First-principles data

compound	symmetry	functional	result
CuMoO4	C2/c	HISS	largest spin moment on one atom 0.808 μB
BCeIr3	No. 221	PBEsol	largest spin moment on one atom 0.167 μB; Poisson's ratio (Hill average) 0.385; longitudinal speed of sound in a polycrystal 4.476 km/s; transverse speed of sound in a polycrystal 1.938 km/s; elastic Debye temperature 264.0 K